First-principles data

Compound  Case  Functional  Remark  BE(C 1s) relative to E_vac of the surface prior to adsorption (single-line experimental calibration) [eV]
dimerized Si(100) (2×1) with a monolayer of Cl, one on each dimer atom  C atom (in C3H6O; bonded to 3 H and C; one of 2 alike) of reacted acetone (inserted into a surface Si-Si bond), surface coverage 0.85 nm⁻²  PBEsol ΔSCF on r2SCAN+rVV10 geometries  other products may be lower  289.70